Calculated properties

| Crystal | Symmetry | Functional | Remark | top zone-centre optical mode [1/cm] |
|---|---|---|---|---|
| TaNbGa6 | C2/m | PET-MAD-S 1.6 (machine-learned potential) | without LO-TO splitting | 244 |
| PdNiGe₂ | P2₁/m, monoclinic | MACE-MPA-0 (machine-learned potential) | without LO-TO splitting | 232 |
| Ti₂N₂O | Cmc2₁, orthorhombic | MACE-MPA-0 (machine-learned potential) | without LO-TO splitting | 743 |
| ordered Sb₂Se₀.₅Te₂.₅ | P2/m, monoclinic | PBE+D3(BJ) | without LO-TO splitting | 174 |